formula  space group  case  functional  remark  result
tetragonal Zr5Te4  I4/m, tetragonal  N at the Te position, 1 of 12 replaced  MS1  -  DOS near EF (about ±0.4 eV) 0.625 states/eV per atom
cubic In3Se4  P-43m, cubic  P at the Se position, 1 of 16 replaced  DFT (r2SCAN)  -  DOS near EF (about ±0.4 eV) 0.281 states/eV per atom
InGa3Se4  -  neutral Ga vacancy (site 1 of 3) in a sheet, 32-atom cell, from the pure elements  DFT (r2SCAN)  -  E_form 2.2 eV
tetragonal SrCu2Si2  I4/mmm, tetragonal  Li at the Cu position, 1 of 10 replaced  PET-MAD-S 1.6 (machine-learned potential)  -  substitution energy E_sub 0.0 eV
monoclinic ordered Hf0.5Ti0.5S2  P21, monoclinic  (100) surface, 17.4 Å thick  DFT (LDA)  -  IP 6.3 eV
Ta4Cr  -  (100)-oriented slab, approx. thickness: 7 Å, orientation: {210} (parent cubic basis), substitution: V for outermost Ta  DFT (r2SCAN)  doubtful  largest local spin magnetic moment μ_spin 2.773 Bohr magnetons
monoclinic CdPbAsP  Cc, monoclinic  (010) surface, 8.6 Å thick  WC  -  calculated smallest direct gap 0.546 eV
rhombohedral scandium(I) chloride  R-3m, rhombohedral  freestanding sheet, number of layers: 3  rVV10  -  cleavage energy Ecl 0.3 J/m^2
LiRh4ZnGa2  P4/mmm  -  DFT-PBEsol  -  calculated bandgap 0.0 eV
rhombohedral Y4PdZn2Al  R-3m, rhombohedral  (10-10) surface, 5.7 Å thick  DFT (r2SCAN)  -  workfunction 3.2 eV
tetragonal YRuSn3  I4mm, tetragonal  -  DFT (r2SCAN)  -  lattice parameter along the a axis 4.696 angstrom; c 11.04 angstrom
Sc2HfNbGe2  P-4m2  -  DFT (r2SCAN)  -  atomic volume 20 Å³/atom
tetragonal Au8Sb  I4/mmm, tetragonal  (110) surface, 12.6 Å thick  DFT-PBEsol  -  surface energy per unit area 1.2 J/m^2
orthorhombic ordered Ga0.6Al0.4P  Imm2, orthorhombic  (100) surface, 5.8 Å thick  HISS  -  calculated smallest direct gap 1.645 eV
Ni4Co3In3  P2/m  -  DFT-PBEsol  -  DOS near EF (about ±0.4 eV) 1.247 states/eV per atom; spin polarisation in the vicinity of the Fermi level -56.36 %; largest local spin magnetic moment μ_spin 1.838 Bohr magnetons
FePt2Au  -  (11-20)-oriented slab, ~8 Å thick, outermost Au replaced by Ag  DFT (r2SCAN)  -  magnetic moment per atom 1.0 μB per atom
Sc3CoCu2  P4/mmm  (110) surface, 8.9 Å film  PBEsol+DMFT  -  largest persistent d-electron local moment in the paramagnet 0.236 Bohr magnetons; highest instantaneous on-site magnetic moment of the d electrons 1.431 Bohr magnetons; quasiparticle mass renormalization 1.108
orthorhombic cadmium diarsenide  Pna21, orthorhombic  (100) surface, 10.3 Å thick  HISS  -  calculated smallest direct gap 2.155 eV
monoclinic Au6In2Sn  C2/m, monoclinic  (010) surface, 8.0 Å thick  DFT (r2SCAN)  -  workfunction 4.6 eV
A15 Mo3Pt  Pm-3n  Fe substituting for Mo, 1 in 24  DFT-PBEsol  -  substitution energy E_sub 0.4 eV
orthorhombic Sc3Te  Cmcm, orthorhombic  -  SevenNet-l3i5 (machine-learned potential)  -  modulus of rigidity (Hill average) 21.85 GPa; VRH-averaged elastic modulus E 59.21 GPa; Poisson's ratio (Hill) 0.355; vL (polycrystal) 4.642 km/s; shear sound speed (polycrystalline) 2.202 km/s; Debye temperature derived from elastic moduli 255.1 K
HfTiSi2O8  Pm  S substituting for O (site 8 of 8), 1 in 32  hybrid DFT (HSE06)  -  substitution energy E_sub 4.9 eV
orthorhombic Sc6Rh5Ge  Immm, orthorhombic  neutral Ge antisite on the Rh site (site 3 of 3), pure-element reservoirs, 24-atom supercell  DFT (r2SCAN)  -  E_form 0.8 eV
triclinic Cd2Hg3Zn2Te7  P1, triclinic  Au at the Hg position (site 3 of 3), 1 of 6 replaced  hybrid DFT (HSE06)  -  calculated max. energy gap near EF 0.688 eV; calculated gap between the highest occupied and lowest unoccupied levels 0.000 eV